Simulation summary

Formula; Space group; Case; Functional; Remark; Result
Mg2GeO4; #227; at p = 7.5 GPa; DFT-PBEsol; doubtful; hole mass (harmonic mean over directions) 0.902 m_e
InGa7Se7S; P3m1; at 3 GPa; r²SCAN+D3(BJ); -; change in volume -7.274 %
Pb3Sn2SSe4; #160; (0001) in-plane biaxial strain of -1.5%; DFT (r2SCAN); -; calculated band gap 0.00 eV
lutetium scandium silver oxide (Lu2ScAgO6); #2; -; SevenNet-0 (machine-learned potential); -; lowest optical phonon at the zone centre (negative if imaginary) 92.21 cm⁻¹
Sr-Mn-In compound SrMnIn3; #221; uniaxially strained by +2% along [001], zero transverse strain; hybrid DFT (HSE06); -; net magnetic moment 0.00 μB/atom
Bi6O8Te; #148; -; MACE-MPA-0 (machine-learned potential); -; "shear modulus (Hill average) 17.72 GPa; Young's modulus (Hill average) 44.42 GPa; elastic constant C11 62.56 GPa; elastic constant C12 19.36 GPa; elastic constant C13 12.92 GPa; elastic constant C33 55.87 GPa"
BaCa2NP; #123; at p = 1.5 GPa; DFT (r2SCAN); -; volume 24.0 Å³/atom
La2Ir3CuGa4; P-4m2; -1% biaxial strain in the (110) plane; DFT (r2SCAN); -; volume 18.8 Å³/atom